Ta₂C [P-3m1, no. 164], gallium diffusion via vacancies, occupying the Ta lattice site, associated with a missing Ta atom | RPBE on r2SCAN geometries (remark: the same calculation in r2SCAN missed its lab check) | E_a for diffusion at constant c_v 2.77 eV